Calculated properties

crystal	space group	method	remark	formation energy [eV/atom]
Fe3Ge2	R-3m	vdW-DF-cx	doubtful: it includes the strain energy of another functional's geometry	-0.1
Ga2Al2S2TeSe3	P1	r²SCAN	-	-0.8